vdW-DF2 gives HNMe2 adsorbed on bare Re(0001) (coverage 0.95 per nm², intact) a d_min(N_ads-Re_surf) of 2.45 Å.